DFT results

Q: What does ωB97M-V/SMD//B3LYP-D4 with no outer waters give for the aqueous conversion of [Hf(C6H6O7)(H2O)5]²⁺ (dodecahedral, singlet, ligand bound by 1 alcohol OH and 2 carboxyl O, protonated at carboxyl O and coordinated alcohol O) to [Hf(C6H6O7)(H2O)6]²⁺ (dodecahedral, singlet, ligand bound by 1 alcohol O and 1 carboxyl O, protonated at carboxyl O ×2) (balanced by liquid water; ligand, in any protonation state: citrate) (remark: not checked against measurements)?
A: The standard Gibbs energy change at 25 °C is 31.4 kJ/mol.

Q: What does ωB97M-V/SMD//B3LYP-D4 with no outer waters give for the aqueous conversion of [Fe(C4H5O4)(OH)(H2O)4]⁺ (octahedral, sextet, ligand bound by 1 carboxyl O, protonated at carboxyl O) to [Fe(C4H5O4)(OH)(H2O)3]⁺ (octahedral, sextet, ligand bound by 2 carboxyl O, protonated at carboxyl O) (balanced by liquid water; ligand, in any protonation state: succinate) (remark: not checked against measurements)?
A: The standard Gibbs energy change at 25 °C is 3.8 kJ/mol.